First-principles data

When In2GeSe in I-42d is calculated with r2SCAN+rVV10, the orientation-averaged linear expansion coefficient α(300 K) is 6.8 ×10⁻⁶ K⁻¹, the mean CLTE, 300 K to 1000 K is 7.2 ×10⁻⁶ K⁻¹, the fully quasi-harmonic thermal expansion coefficient at 300 K is 7.1 ×10⁻⁶ K⁻¹, the mode-averaged Grüneisen parameter ⟨γ⟩ at T = 300 K is 0.75, the thermal pressure coefficient at 300 K is 1.0 MPa/K and the zero-point volume expansion is 0.33 % of volume.
When scrutinyite (PbO2) is calculated with r2SCAN meta-GGA, the orientation-averaged linear expansion coefficient α(300 K) is 6.7 ×10⁻⁶ K⁻¹, the mean CLTE, 300 K to 1000 K is 8.3 ×10⁻⁶ K⁻¹, the fully quasi-harmonic thermal expansion coefficient at 300 K is 6.8 ×10⁻⁶ K⁻¹, the electronic part of the thermal expansion is 0.2 ×10⁻⁶ K⁻¹, the mode-averaged Grüneisen parameter ⟨γ⟩ at T = 300 K is 0.97 and the thermal pressure coefficient at 300 K is 2.4 MPa/K. In the lab, PbO2 (P42/mnm) shows a linear thermal expansion coefficient of 7.9 10⁻⁶/K (298 to 366 K).
When Zr2Co2In in P4/mbm is calculated with r2SCAN meta-GGA, the orientation-averaged linear expansion coefficient α(300 K) is 9.2 ×10⁻⁶ K⁻¹, the mean CLTE, 300 K to 1000 K is 9.7 ×10⁻⁶ K⁻¹, the fully quasi-harmonic thermal expansion coefficient at 300 K is 9.6 ×10⁻⁶ K⁻¹, the electronic part of the thermal expansion is 0.1 ×10⁻⁶ K⁻¹, the mode-averaged Grüneisen parameter ⟨γ⟩ at T = 300 K is 1.46 and the thermal pressure coefficient at 300 K is 3.4 MPa/K.
We ran r2SCAN meta-GGA on Ta3AlC2 in P63/mmc and found that its orientation-averaged linear expansion coefficient α(300 K) is 5.7 ×10⁻⁶ K⁻¹, its mean CLTE, 300 K to 1000 K is 6.7 ×10⁻⁶ K⁻¹, its fully quasi-harmonic thermal expansion coefficient at 300 K is 5.8 ×10⁻⁶ K⁻¹, its electronic part of the thermal expansion is 0.1 ×10⁻⁶ K⁻¹, its mode-averaged Grüneisen parameter ⟨γ⟩ at T = 300 K is 1.62 and its thermal pressure coefficient at 300 K is 4.0 MPa/K.
When chalcopyrite BeSnAs2 is calculated with r2SCAN meta-GGA, the orientation-averaged linear expansion coefficient α(300 K) is 6.4 ×10⁻⁶ K⁻¹, the mean CLTE, 300 K to 1000 K is 7.6 ×10⁻⁶ K⁻¹, the fully quasi-harmonic thermal expansion coefficient at 300 K is 6.6 ×10⁻⁶ K⁻¹, the mode-averaged Grüneisen parameter ⟨γ⟩ at T = 300 K is 0.79, the thermal pressure coefficient at 300 K is 1.3 MPa/K and the zero-point volume expansion is 0.59 % of volume.
When orthorhombic Ba2In2O5 is calculated with r2SCAN meta-GGA, the orientation-averaged linear expansion coefficient α(300 K) is 9.8 ×10⁻⁶ K⁻¹, the mean CLTE, 300 K to 1000 K is 10.9 ×10⁻⁶ K⁻¹, the fully quasi-harmonic thermal expansion coefficient at 300 K is 10.3 ×10⁻⁶ K⁻¹, the mode-averaged Grüneisen parameter ⟨γ⟩ at T = 300 K is 1.42, the thermal pressure coefficient at 300 K is 3.0 MPa/K and the zero-point volume expansion is 0.63 % of volume.
We ran r2SCAN meta-GGA on hcp Hf in P63/mmc and found that its orientation-averaged linear expansion coefficient α(300 K) is 6.4 ×10⁻⁶ K⁻¹, its mean CLTE, 300 K to 1000 K is 6.6 ×10⁻⁶ K⁻¹, its fully quasi-harmonic thermal expansion coefficient at 300 K is 6.5 ×10⁻⁶ K⁻¹, its electronic part of the thermal expansion is 0.1 ×10⁻⁶ K⁻¹, its mode-averaged Grüneisen parameter ⟨γ⟩ at T = 300 K is 1.14 and its thermal pressure coefficient at 300 K is 2.1 MPa/K. As measured, it has a linear thermal expansion coefficient of 5.9 10⁻⁶/K (α (hcp), 273 to 873 K, isotropic average) and a Grüneisen parameter of 0.98.
We ran r2SCAN meta-GGA on Sc4Ir7Ge6 in Im-3m and found that its orientation-averaged linear expansion coefficient α(300 K) is 8.5 ×10⁻⁶ K⁻¹, its mean CLTE, 300 K to 1000 K is 8.9 ×10⁻⁶ K⁻¹, its fully quasi-harmonic thermal expansion coefficient at 300 K is 8.9 ×10⁻⁶ K⁻¹, its mode-averaged Grüneisen parameter ⟨γ⟩ at T = 300 K is 1.97, its thermal pressure coefficient at 300 K is 4.9 MPa/K and its zero-point volume expansion is 0.32 % of volume.
We ran r2SCAN meta-GGA on BaRh2B2 in I4/mmm and found that its orientation-averaged linear expansion coefficient α(300 K) is 8.8 ×10⁻⁶ K⁻¹, its mean CLTE, 300 K to 1000 K is 9.7 ×10⁻⁶ K⁻¹, its fully quasi-harmonic thermal expansion coefficient at 300 K is 9.2 ×10⁻⁶ K⁻¹, its mode-averaged Grüneisen parameter ⟨γ⟩ at T = 300 K is 1.20, its thermal pressure coefficient at 300 K is 2.4 MPa/K and its zero-point volume expansion is 0.48 % of volume.
We ran r2SCAN meta-GGA on zinc-blende ZnSe in F-43m and found that its orientation-averaged linear expansion coefficient α(300 K) is 7.9 ×10⁻⁶ K⁻¹, its mean CLTE, 300 K to 1000 K is 8.4 ×10⁻⁶ K⁻¹, its fully quasi-harmonic thermal expansion coefficient at 300 K is 8.2 ×10⁻⁶ K⁻¹, its mode-averaged Grüneisen parameter ⟨γ⟩ at T = 300 K is 0.88, its thermal pressure coefficient at 300 K is 1.5 MPa/K and its zero-point volume expansion is 0.41 % of volume. In experiments on it, the linear thermal expansion coefficient is 7.2 10⁻⁶/K (sphalerite) and the Grüneisen parameter is 0 (zincblende, low-temperature limit, from thermal expansion).
When Gd3Ga5O12 in Ia-3d is calculated with r2SCAN meta-GGA, the orientation-averaged linear expansion coefficient α(300 K) is 7.1 ×10⁻⁶ K⁻¹, the mean CLTE, 300 K to 1000 K is 8.4 ×10⁻⁶ K⁻¹, the fully quasi-harmonic thermal expansion coefficient at 300 K is 7.3 ×10⁻⁶ K⁻¹, the mode-averaged Grüneisen parameter ⟨γ⟩ at T = 300 K is 1.34, the thermal pressure coefficient at 300 K is 3.6 MPa/K and the zero-point volume expansion is 0.67 % of volume. Experimentally, it has a linear thermal expansion coefficient of 8 10⁻⁶/K (garnet).
We ran r2SCAN meta-GGA on Pd5AgP in P4/mmm and found that its orientation-averaged linear expansion coefficient α(300 K) is 13.2 ×10⁻⁶ K⁻¹, its mean CLTE, 300 K to 1000 K is 13.7 ×10⁻⁶ K⁻¹, its fully quasi-harmonic thermal expansion coefficient at 300 K is 14.7 ×10⁻⁶ K⁻¹, its electronic part of the thermal expansion is 0.1 ×10⁻⁶ K⁻¹, its mode-averaged Grüneisen parameter ⟨γ⟩ at T = 300 K is 2.46 and its thermal pressure coefficient at 300 K is 6.4 MPa/K.
We ran r2SCAN meta-GGA on half-Heusler MgPdSb and found that its orientation-averaged linear expansion coefficient α(300 K) is 13.4 ×10⁻⁶ K⁻¹, its mean CLTE, 300 K to 1000 K is 14.0 ×10⁻⁶ K⁻¹, its fully quasi-harmonic thermal expansion coefficient at 300 K is 14.5 ×10⁻⁶ K⁻¹, its electronic part of the thermal expansion is 0.1 ×10⁻⁶ K⁻¹, its mode-averaged Grüneisen parameter ⟨γ⟩ at T = 300 K is 1.86 and its thermal pressure coefficient at 300 K is 3.5 MPa/K.
We ran r2SCAN meta-GGA on rock-salt ZrN in Fm-3m and found that its orientation-averaged linear expansion coefficient α(300 K) is 6.7 ×10⁻⁶ K⁻¹, its mean CLTE, 300 K to 1000 K is 7.9 ×10⁻⁶ K⁻¹, its fully quasi-harmonic thermal expansion coefficient at 300 K is 6.9 ×10⁻⁶ K⁻¹, its mode-averaged Grüneisen parameter ⟨γ⟩ at T = 300 K is 1.87, its thermal pressure coefficient at 300 K is 5.2 MPa/K and its zero-point volume expansion is 0.59 % of volume. Experiment gives ZrN (Fm-3m) a linear thermal expansion coefficient of 7.2 10⁻⁶/K (cubic, 293 to 1273 K).
We ran r2SCAN+rVV10 on Cd3ZnSe4 in P-43m and found that its orientation-averaged linear expansion coefficient α(300 K) is 4.7 ×10⁻⁶ K⁻¹, its mean CLTE, 300 K to 1000 K is 5.1 ×10⁻⁶ K⁻¹, its fully quasi-harmonic thermal expansion coefficient at 300 K is 4.9 ×10⁻⁶ K⁻¹, its mode-averaged Grüneisen parameter ⟨γ⟩ at T = 300 K is 0.54, its thermal pressure coefficient at 300 K is 0.79 MPa/K and its zero-point volume expansion is 0.32 % of volume.
We ran r2SCAN meta-GGA on Zn2SeS in P-4m2 and found that its orientation-averaged linear expansion coefficient α(300 K) is 7.7 ×10⁻⁶ K⁻¹, its mean CLTE, 300 K to 1000 K is 8.3 ×10⁻⁶ K⁻¹, its fully quasi-harmonic thermal expansion coefficient at 300 K is 7.9 ×10⁻⁶ K⁻¹, its mode-averaged Grüneisen parameter ⟨γ⟩ at T = 300 K is 0.89, its thermal pressure coefficient at 300 K is 1.6 MPa/K and its zero-point volume expansion is 0.47 % of volume.